DFT results

crystal; space group; case; theory; result
Al7P2As5; No. 8; neutral vacancy on the As sublattice (site 4 of 5), 42-atom cell, from the pure elements; r2SCAN; defect formation enthalpy ΔHf 4.49 eV
L21 InAu2Zr; -; -; PBEsol; DOS within ~0.4 eV of EF 0.365 states/eV per atom
AlV4C2; No. 63; -; r2SCAN; DOS within ~0.4 eV of EF 0.594 states/eV per atom
A15 PdV3; No. 223; substitutional Ti impurity at the Pd site, 1 in 8; r2SCAN; "length of lattice vector a 4.787 angstrom; doped-site bond distance d_avg, averaged over the 12 nearest neighbours 2.664 angstrom; relative variation of the volume per atom 0.400 %"